BeMg2SeTe2 (#44) / DFT-HSE06 / theoretical band gap 2.5 eV